At the PET-MAD-S 1.6+D3(BJ) (machine-learned potential) level, Cd2Cu4Ge2SeSTe6 [Cm] (-1.5% equibiaxial strain in (001)) shows a volume of 25.8 Å³/atom.
According to HSE, wurtz-stannite ZnCu2SiS4 has a calculated direct band gap of 2.728 eV. In the lab, it shows a smallest direct gap of 3.32 eV (wurtz-stannite, 300 K).
According to BEEF-vdW, NiSeTe [P213] has a calculated band gap E_g of 0.00 eV.
At the HSE level, Au5Cr3 [Cmmm] (under 6 GPa) (remark: not the ground state) shows a magnetic moment per atom of 1.70 μB/atom.